Simulation summary

CaPd4 intermetallic in Imma | r2SCAN | lightness in the CIE L*a*b* color space 80 | CIELAB red-green coordinate a* -1 | color parameter b* 3 | CIE 1976 a,b chroma 3
Zr2Rh3Cu intermetallic in P-3m1 | r2SCAN | lightness in the CIE L*a*b* color space 76 | CIELAB red-green coordinate a* -1 | color parameter b* 2 | CIE 1976 a,b chroma 2
MgTiCo2 in P4/mmm | r2SCAN | lightness in the CIE L*a*b* color space 79 | CIELAB red-green coordinate a* -1 | color parameter b* 4 | CIE 1976 a,b chroma 4
ZrTi2In4 intermetallic in I4/mmm | r2SCAN | lightness in the CIE L*a*b* color space 75 | CIELAB red-green coordinate a* -1 | color parameter b* 8 | CIE 1976 a,b chroma 8